{"compound": "hexagonal magnesium diboride", "system": "-3% uniaxial deformation along [11-20]", "method": "PET-OMAD-S (machine-learned potential)", "remark": "without LO-TO splitting", "top optical phonon [cm-1]": 763}